DFT results

Compound, Symmetry, Theory, Result
Ba₂B₂O₅, P2₁/c, r2SCAN, single-crystal elastic constant C44 16.0 GPa; single-crystal elastic constant C55 25.0 GPa; single-crystal elastic constant C66 27.0 GPa; single-crystal elastic constant C15 -7.4 GPa; single-crystal elastic constant C25 -6.4 GPa; single-crystal elastic constant C35 -19.5 GPa
CoSc₂YLa, P4/mmm, r2SCAN, single-crystal elastic constant C11 99.7 GPa; single-crystal elastic constant C12 38.5 GPa; single-crystal elastic constant C13 35.5 GPa; single-crystal elastic constant C33 107 GPa; single-crystal elastic constant C44 31.3 GPa; single-crystal elastic constant C66 35.8 GPa
Ga₄IrY, Cmcm, r2SCAN, single-crystal elastic constant C11 174 GPa; single-crystal elastic constant C12 61.3 GPa; single-crystal elastic constant C13 91.6 GPa; single-crystal elastic constant C22 200 GPa; single-crystal elastic constant C23 64.6 GPa; single-crystal elastic constant C33 134 GPa
Nb₅SrSe₈, C2/m, r2SCAN, single-crystal elastic constant C11 149 GPa; single-crystal elastic constant C12 41.3 GPa; single-crystal elastic constant C13 66.0 GPa; single-crystal elastic constant C22 169 GPa; single-crystal elastic constant C23 48.4 GPa; single-crystal elastic constant C33 143 GPa